Computed values

rev-vdW-DF2 gives the MoO2(HCl)(NH2) adsorbate on the mixed molybdenum/nitrogen termination of beta-Mo2N(001) (remark: a bond is so stretched that an adsorbate may be little more than its pieces; some starts fell apart, so it may be short-lived) a shortest bond from adsorbate Mo to surface Mo of 2.71 Å, a shortest bond from adsorbate N to surface Mo of 2.18 Å, a shortest bond from adsorbate O to surface Mo of 2.00 Å, a Cl-H bond length within the adsorbate of 1.33 Å, a Mo-N bond length within the adsorbate of 2.13 Å and a longest N-H bond length within the adsorbate of 1.03 Å.
RPBE gives Ir(111)-supported W6 cluster (no reaction with the surface) (remark: the same calculation in r2SCAN+rVV10 missed its lab check; a larger cell may hold a lower, longer shape) an energy of the heaped or upright form less the flat-lying form of 0.55 eV.
r2SCAN gives an In atom (bonded to 5 O; 2.59 Å from the defect) at interstitial H (charge +1; as a hydroxyl; nearest metals In at 2.6 Å, In at 2.6 Å, Ga at 2.8 Å, In at 2.8 Å and In at 3.2 Å) in amorphous ternary oxide containing indium and gallium in a mole ratio of 3 to 1 (remark: not checked against measurements; a learned potential made the glass; includes a lasting rearrangement of the glass; without the cell's charged background, about 0.2 eV higher per unit of positive charge; with the core hole its sign may differ) an initial-state In 1s binding-energy shift (relative to its element's mean in the defect-free film) of 0.24 eV and an initial-state In 1s binding-energy shift (relative to the same atom without the defect) of 0.03 eV.
r2SCAN gives an O atom (neighbours Ga at 1.88 Å (which has 4 O), In at 2.06 Å (5 O), Ga at 2.17 Å (4 O); 2.84 Å from the defect) at an O vacancy holding one H (charge +1; as H on metal; the missing O was bonded to 1 In and 2 Ga; nearest metals Ga at 1.8 Å, Ga at 2.2 Å, In at 2.5 Å, Ga at 2.8 Å and In at 3.6 Å) in amorphous ternary oxide containing indium and gallium in a mole ratio of 1 to 1 (remark: such values missed their lab check; a learned potential made the glass) a quadrupole coupling C_Q of ¹⁷O of 5.43 MHz and a field-gradient asymmetry η of 0.63.
LAK on r²SCAN geometries predicts that a Zn atom (neighbours O at 1.93, 1.99 and 2.04 Å; H at 1.76 Å; nearest metal Zn at 3.02 Å; 1.76 Å from the defect) at an O vacancy holding two H (charge +2; as one H on metal and a hydroxyl; the missing O was bonded to 1 In, 1 Ga and 1 Zn; nearest metals Zn at 1.9 Å, In at 2.1 Å, Ga at 2.7 Å, Zn at 3.4 Å and Zn at 3.4 Å) in low-density amorphous InGaZnO4 (5.53 g/cm³) (remark: such values missed their lab check; a learned potential made the glass) has a quadrupole coupling C_Q of ⁶⁷Zn of -19.8 MHz and a field-gradient asymmetry η of 0.45.
r2SCAN predicts that wurtzite AlN with B on 16.7% of the cation sites ((0001) film at 0% biaxial strain, one quasi-random Al40B8N48 cell, single domain) (remark: not checked against measurements) has a piezoelectric constant e33 of 1.11 C/m², a piezoelectric constant e31 of -0.43 C/m², a piezoelectric constant e15 of -0.11 C/m² and a piezoelectric constant e31,f of a clamped film of -0.75 C/m².
HSE06 predicts that P on F's site in rutile MgF2 (P42/mnm) (with the pure elements as reservoirs) (remark: not checked against measurements) has a formation energy with Fermi level at valence band top (charge 0) of 10.29 eV, a formation energy with Fermi level at valence band top (charge -1) of 16.96 eV and a formation energy with Fermi level at valence band top (charge -2) of 24.73 eV.
r2SCAN predicts that H_i near the a-SiO2/a-InGaZnO4 interface (host a-InGaZnO4, depth from interface 1: 0.9 Å, bonded neighbors: 1 O at q = +1, 2 Ga at q = -1) (remark: one site in one model; one charge is only metastable; the same calculation in HSE06 missed its lab check) has a transition level above valence band of amorphous InGaZnO4 (+1/0) of 4.64 eV and a transition level above valence band of amorphous InGaZnO4 (+1/-1) of 2.74 eV.